First-principles data

β-Si3N4(0001) with 6.0 NH2 and 6.0 NH per nm², W atom (in Cl3H3N2W; bonded to N and 3 Cl, and to N of the surface) of the adsorbed product of the step N-WCl4* + N2H4 → N-WCl3(NHNH2)* + HCl (earlier: WCl5 binds at N-H and loses Cl as HCl), coverage 0.67 per nm²
functional: r2SCAN+rVV10
remark: the product may have lower forms
interatomic distance between bonded W and N atoms: 1.95 Å
d_min(W–Cl): 2.37 Å
longest W–Cl bond length: 2.38 Å
tungsten–nitrogen bond distance to the surface: 1.78 Å
height z (z = 0 at the top heavy atom of the adsorbate-free surface): 1.7 Å